We ran DFT-HSE06 on trigonal HgSe2TeZn2(11-20) surface (P3m1) (slab thickness = 6.3 Å) and found that its electron affinity χ is 3.84 eV.